| crystal | space group | system | measured | theory | remark | result |
|---|---|---|---|---|---|---|
| Zn2SeTe | P3m1 | (11-20) surface, 4.1 Å film | - | PBEsol+U | - | IP 6.0 eV |
| Rb2S | Pnma | (010) surface, 7.6 Å film | - | PBE0@PBE | - | calculated lowest direct bandgap 2.977 eV |
| ramsdellite manganese(IV) oxide(0 0 1) surface | Pnma, #62 | 6.9 Å thick film | - | DFT-PBE | not the ground state | magnetic moment per atom 1.0 Bohr magnetons per atom |
| NbPSe(0 0 1) surface | Immm, #71 | 6.2 Å thick film | - | DFT-r2SCAN | - | surface energy σ 1.1 J/m^2 |
| Ni2GeSi | P2_1/m, #11 | - | - | DFT-PBE | - | lowest Γ-point phonon frequency excluding acoustic modes (imaginary reported as negative) 119.4 1/cm |
| willemite-II trisilicon tetranitride | I-43d, #220 | carbon substitutional on nitrogen, 1 of 16 replaced | undoped Si3N4 (amorphous): band gap = 5.0 eV (298 K) | HSE06@PBE | - | calculated maximum bandgap in the neighbourhood of the Fermi energy 2.400 eV; calculated energy gap between occupied and unoccupied states 2.259 eV; cell spin magnetic moment 1 μ_B; largest on-site spin moment 0.221 μ_B |
| Al7PtTi4 | Pmmm, #47 | neutral titanium vacancy (next to 10 Al and 2 Ti), supercell size: 24 atoms, reference: pure elements | - | PET-OMAD-S (machine-learned potential) | - | E_f 2.1 eV |
| ZnHgCdTe3(0 1 0) surface | Imm2, #44 | 9.2 Å thick film | - | DFT-PBE | - | electron affinity (EA) 4.1 eV |
| CdSnTe2(11-20) surface | R-3m, #166 | 4.4 Å thick film | - | WC | doubtful: it includes the strain energy of another functional's geometry | surface energy σ 0.3 J/m^2 |
| Zn6S3SeTe2 | Pmm2, #25 | - | - | DFT-HSE06 | - | calculated maximum bandgap in the neighbourhood of the Fermi energy 2.197 eV; calculated energy gap between occupied and unoccupied states 2.197 eV |
| GaAl3P4 | P-43m, #215 | - | - | rSCAN | - | atomic volume 20 Å3/atom |
| MoSi2-type PdTi2(1 1 0) surface | I4/mmm, #139 | 11.0 Å thick film | - | DFT-PBE | - | electron work function 4.1 eV |
| ScNb | P-6m2 | (11-20) surface, 7.7 Å film | - | MACE-MPA-0 (machine-learned potential) | - | surface energy σ 1.3 J/m^2 |
| SnSSe | P2/m, #10 | iodine substitutional on selenium, 1 of 8 replaced | - | r²SCAN+D3(BJ) | - | substitution energy 0.3 eV |
| millerite (nickel sulphide) | R3m, #160 | - | formation enthalpy = -82 kJ/mol (millerite, 298.15 K) | optB86b-vdW | doubtful: it includes the strain energy of another functional's geometry | formation energy from the elements -0.5 eV per atom |
| W2Nb2SSe7 | Pm, #6 | bromine substitutional on selenium (site 7 of 7), 1 of 14 replaced | - | PBE+D3(BJ) | - | substitution energy -0.7 eV |
| PtCdF6 | R-3, #148 | - | a = 5.12, c = 14.62 Å (LiSbF6 type, powder) | DFT-PBEsol | - | cell parameter along the c axis 14.53 angstrom |
| Nb3Ta3C2N4 | C2, #5 | - | - | DFT-PBE | - | mean N–neighbor distance (5 nearest neighbors) 2.166 angstrom; mean C–neighbor distance (5 nearest neighbors) 2.166 angstrom |
| Pt3S2Se4 | P-3m1, #164 | - | - | r²SCAN+rVV10 | - | electronic DOS in a window of about ±0.4 eV centered on the Fermi energy 0.190 states/eV per atom |
| InSb (indium monoantimonide) | Pmmn, #59 | (0 1 0) slab, 6.0 Å thick film | - | DFT-PBE | - | mean nearest-neighbor separation 3.109 angstrom; slab thickness between the outermost nuclei 3.643 angstrom; shortest interatomic distance d_min 3.109 angstrom |
| ZnPbS2 | R-3m, #166 | bismuth substitutional on lead, ε_biaxial = -4.5%, strain plane (0001) in the ordered-cell basis, doping level 1/8 | - | DFT (LDA) | - | substitution energy 1.1 eV |
| CoRhFe2 | Fm-3m, #225 | - | - | DFT-PBEsol | without LO-TO splitting | highest-frequency Γ mode without LO–TO splitting 224 1/cm |
| Bi5SbSeTe8 | Cm, #8 | 2D sheet, 2 ML | - | PET-OMat-S+D3(BJ) (machine-learned potential) | - | cleavage energy E_cl 0.4 J/m^2 |
| GeBiSbTe4 | P21/m | - | - | rev-vdW-DF2 | - | average layer spacing d_avg 13.72 angstrom |